{"compound": "monoclinic La3Zn3Al", "space_group": "C2/m", "method": "DFT-r2SCAN", "unscreened plasma energy of free electrons [eV]": 1.97, "least unscreened plasma energy over polarisations [eV]": 1.81, "lowest plasmon [eV]": 11.94, "plasmonic quality −ε1/ε2 at 633 nm": 0.21, "sunlight absorbed by an opaque piece [%]": 38, "daylight through a 10 nm film [%]": 22}